Computed values

C14H14N2Na2O5 (space group Pc) by r2SCAN+rVV10 → elastic stiffness C44 11.7 GPa, elastic stiffness C55 7.9 GPa, elastic stiffness C66 11.8 GPa, elastic stiffness C15 6.9 GPa, elastic stiffness C25 -1.0 GPa, elastic stiffness C35 0.5 GPa
V₁₀BaS₁₆ (space group P1̄) by r²SCAN → elastic stiffness C11 126 GPa, elastic stiffness C12 29.0 GPa, elastic stiffness C13 38.5 GPa, elastic stiffness C22 112 GPa, elastic stiffness C23 40.4 GPa, elastic stiffness C33 113 GPa
rubidium triiodide (RbI₃) (space group Pnma) by r2SCAN+rVV10 → elastic stiffness C44 4.1 GPa, elastic stiffness C55 8.5 GPa, elastic stiffness C66 6.4 GPa
NaTiP2O7 (space group P21/c) by r2SCAN+U → elastic stiffness C11 144 GPa, elastic stiffness C12 44.7 GPa, elastic stiffness C13 57.6 GPa, elastic stiffness C22 86.5 GPa, elastic stiffness C23 49.7 GPa, elastic stiffness C33 146 GPa
AuRhLaCa (space group Amm2) by r²SCAN → elastic stiffness C44 23.3 GPa, elastic stiffness C55 25.9 GPa, elastic stiffness C66 30.1 GPa
thulium(III) telluride (Tm₂Te₃) (space group Fddd) by r2SCAN+rVV10 → elastic stiffness C44 21.8 GPa, elastic stiffness C55 31.2 GPa, elastic stiffness C66 22.5 GPa
Ge₂SiAs₃ (space group C2/m) by r2SCAN+rVV10 → elastic stiffness C11 40.1 GPa, elastic stiffness C12 28.2 GPa, elastic stiffness C13 18.1 GPa, elastic stiffness C22 141 GPa, elastic stiffness C23 12.8 GPa, elastic stiffness C33 98.0 GPa
Sr₅Si₃F (space group I4/mcm) by r²SCAN → elastic stiffness C11 77.0 GPa, elastic stiffness C12 15.6 GPa, elastic stiffness C13 25.7 GPa, elastic stiffness C33 61.7 GPa, elastic stiffness C44 29.7 GPa, elastic stiffness C66 27.1 GPa
Ni₂Co (space group P3̄m1) by r²SCAN → elastic stiffness C11 417 GPa, elastic stiffness C12 152 GPa, elastic stiffness C13 108 GPa, elastic stiffness C33 414 GPa, elastic stiffness C44 78.2 GPa, elastic stiffness C14 -40.3 GPa
NiTeSe (space group Cm) by r2SCAN+rVV10 (remark: elastically unstable) → elastic stiffness C46 5.9 GPa
Pt₂MgSr₂ (space group Immm) by r²SCAN → elastic stiffness C11 111 GPa, elastic stiffness C12 54.3 GPa, elastic stiffness C13 44.1 GPa, elastic stiffness C22 110 GPa, elastic stiffness C23 34.1 GPa, elastic stiffness C33 94.2 GPa
ZnGa8Al2 (space group C2/m) by r²SCAN → elastic stiffness C46 6.2 GPa
Ir₉V₂Ti (space group P4/mmm) by r²SCAN → elastic stiffness C11 549 GPa, elastic stiffness C12 234 GPa, elastic stiffness C13 233 GPa, elastic stiffness C33 547 GPa, elastic stiffness C44 274 GPa, elastic stiffness C66 278 GPa
CrAlY₂O₆ (space group P2₁/c) by r2SCAN+U → elastic stiffness C44 143 GPa, elastic stiffness C55 117 GPa, elastic stiffness C66 112 GPa, elastic stiffness C15 -5.7 GPa, elastic stiffness C25 -10.6 GPa, elastic stiffness C35 16.7 GPa
Sr2PdSb2 (space group C2/m) by r2SCAN+rVV10 → elastic stiffness C46 -2.6 GPa
erbium cobaltite (ErCoO₃) (space group Pnma) by r2SCAN+U → elastic stiffness C44 98.8 GPa, elastic stiffness C55 145 GPa, elastic stiffness C66 137 GPa
CoNbZr (space group Fmmm) by r²SCAN → elastic stiffness C11 249 GPa, elastic stiffness C12 108 GPa, elastic stiffness C13 109 GPa, elastic stiffness C22 235 GPa, elastic stiffness C23 178 GPa, elastic stiffness C33 210 GPa
ZrTi2Ni4As4 (space group Pm) by r²SCAN → elastic stiffness C46 0.5 GPa
Nb₂Sr₆O₁₁ (space group P1) by r²SCAN → elastic stiffness C45 1.8 GPa, elastic stiffness C46 0.4 GPa, elastic stiffness C56 0.0 GPa
Cr₂Mn₃O₈ (space group C2/m) by r2SCAN+U → elastic stiffness C46 -7.2 GPa
Hf4IrGa3 (space group Pmm2) by r²SCAN → elastic stiffness C44 75.9 GPa, elastic stiffness C55 69.1 GPa, elastic stiffness C66 134 GPa
Fe₂As₃Se (space group Pm) by r²SCAN → elastic stiffness C11 275 GPa, elastic stiffness C12 104 GPa, elastic stiffness C13 56.7 GPa, elastic stiffness C22 123 GPa, elastic stiffness C23 28.5 GPa, elastic stiffness C33 324 GPa
BaPt4Si4 (space group I4/m) by r²SCAN → elastic stiffness C11 183 GPa, elastic stiffness C12 99.6 GPa, elastic stiffness C13 88.5 GPa, elastic stiffness C33 296 GPa, elastic stiffness C44 37.5 GPa, elastic stiffness C66 59.4 GPa
ZrRuRhAl (space group F-43m) by r²SCAN → elastic stiffness C11 364 GPa, elastic stiffness C12 125 GPa, elastic stiffness C44 98.4 GPa